DFT results

r2SCAN+rVV10//rev-vdW-DF2 predicts that the reaction MoCl5(g) + 9 SiH2I2(g) → MoSi2(s) + 9/2 SiI4(g) + 5/2 SiCl2(g) + 9 H2(g) (remark: this method missed its lab check, putting depositions too far uphill) has a ΔEel for the reaction of -0.61 eV, a ΔG_rxn (200 °C, each gas at 1 bar) of -3.57 eV, a ΔG_rxn (300 °C, each gas at 1 bar) of -4.11 eV and a ΔG_rxn (400 °C, each gas at 1 bar) of -4.66 eV.
optB88-vdW//rev-vdW-DF2 predicts that the reaction W(CO)6(g) + 6 O3(g) → W(s) + 6 CO2(g) + 6 O2(g) (remark: this method missed its lab check, putting depositions too far uphill) has a ΔEel for the reaction of -22.09 eV, a ΔG_rxn (200 °C, each gas at 1 bar) of -24.88 eV, a ΔG_rxn (300 °C, each gas at 1 bar) of -25.50 eV and a ΔG_rxn (400 °C, each gas at 1 bar) of -26.09 eV.